InAlP2 (P-4m2), interstitial Fe | r2SCAN | iron Bader net charge at a total defect charge of +3 0.86 e | iron Bader net charge at a total defect charge of +2 0.72 e | iron Bader net charge at a total defect charge of +1 0.53 e | iron Bader net charge at a total defect charge of 0 0.11 e
FeCl2 (10-14) surface, top Fe atom (originally bonded to 5 Cl) carrying 2 CH3 (the surface has 2 Cl fewer), 1.50 nm² surface cell | r²SCAN+rVV10 (remark: another spin state is close in energy; includes a rearrangement of the surface) | QTAIM charge of the Fe atom 1.14 e | summed ligand Bader charge -0.43 e | Δz of the Fe atom (positive outward) 0.10 angstrom | smallest bond length linking the iron atom to the surface 2.43 angstrom | number of unbroken bonds between the Fe atom and the surface 3